Simulation summary

A neutral vacancy on the vanadium sublattice in cubic ZrV<sub>2</sub>O<sub>7</sub> in Pa-3 (V-rich) was studied in r2SCAN, where its unrelaxed formation energy E<sub>f</sub> equals 18.04 eV and its change in net magnetic moment equals 1 Bohr magnetons.